First-principles data

| Compound | Space group | Method | Formation energy from the elements [eV/atom] |
|---|---|---|---|
| CaTiF5 | No. 15 | GGA-PBEsol | -3.58 |